First-principles data

With ωB97M-V/SMD//B3LYP-D4 with no outer waters, we obtain for the [Au(C₂H₆NO)(H₂O)₂]2+ cation in aqueous media (square planar, singlet, ligand bound by 1 alcohol O and 1 amine N; ligand, in any protonation state: ethanolamine) a Wiberg bond order from Au to the ligand's alcohol O of 0.61, an Au-N(amine) bond order (Wiberg) of 0.52, a lowest Au–H2O bond order (Wiberg) of 0.27 and a highest WBI among the Au–H2O bonds of 0.28.